Simulation summary

Calculations on polar orthorhombic (Pca21) ZrO2 with Ga on 6.25% of the cation sites and compensating vacancies on 1.56% of the O sites ((001) film, -3% epitaxial strain, one Zr30Ga2O63 SQS supercell) with r2SCAN+rVV10 (remark: not checked against measurements) yield a lattice constant a of 5.103 Å, a b-axis length of 4.899 Å and a lattice constant c of 5.178 Å.